{"formula": "Cu4O(AsO4)2", "sg": "Pnma", "xc": "r2SCAN shifted to the HSE06 gap", "refractive index at long wavelengths": 1.95, "electronic permittivity": 3.80, "refractive index at 589 nm": 2.02, "birefringence at long wavelengths": 0.164, "birefringence at 589 nm": 0.186, "Abbe number": 16}
{"formula": "Ta4NbSn2", "sg": "R-3m", "xc": "r2SCAN", "volume [Å³ per atom]": 18.8}
{"formula": "La3AuSnSe7", "sg": "P63", "xc": "r2SCAN+rVV10", "mean electron effective mass [electron masses]": 0.82}
{"formula": "Ru2Fr3O8", "sg": "R-3m, no. 166", "xc": "r2SCAN", "states at the Fermi level per eV per atom of its element (Ru 4d)": 1.76, "states at the Fermi level per eV per atom of its element (O 2p)": 0.71}
{"formula": "Sn3ZrLi2S6", "sg": "C2/m, no. 12", "xc": "HSE06", "calculated band gap [eV]": 1.28}
{"formula": "V2NbB", "sg": "Cmcm, no. 63", "xc": "r2SCAN", "volume [Å³ per atom]": 12.5}
{"formula": "Ta3Bi7O18", "sg": "P1, no. 1", "xc": "HSE06", "calculated least direct gap [eV]": 3.89, "calculated band gap with spin-orbit coupling [eV]": 3.33}
{"formula": "Mn2NiRh5", "sg": "Pbam", "xc": "r2SCAN", "largest spin moment within a sphere [μB]": 3.68, "best other order less best altermagnet [meV per magnetic atom]": -26}
{"formula": "Ru5WV2", "sg": "Pbam, no. 55", "xc": "r2SCAN", "states at the Fermi level per eV per atom of its element (V 3d)": 0.42, "states at the Fermi level per eV per atom of its element (W 5d)": 0.22, "states at the Fermi level per eV per atom of its element (Ru 4d)": 0.45}
{"formula": "WLi3O4", "sg": "P-1, no. 2", "xc": "r2SCAN+U", "hole mass (at 26° from [1−1−1]) [m_e]": 1.8, "hole mass (at 4° from [111]) [m_e]": 4.1}
{"formula": "AlPt3Hf", "sg": "C2/m, no. 12", "xc": "r2SCAN", "electrons per atom (filled shells, Hf 5d)": 2.9, "band centre from the Fermi level (filled shells, Hf 5d) [eV]": -3.69, "electrons per atom (filled shells, Pt 5d)": 9.0, "band centre from the Fermi level (filled shells, Pt 5d) [eV]": -3.70, "electrons per atom (filled shells, Al 3p)": 2.3, "band centre from the Fermi level (filled shells, Al 3p) [eV]": -4.07}
{"formula": "Mn15Co4Ga", "sg": "P4/mmm", "xc": "r2SCAN", "bulk modulus [GPa]": 101}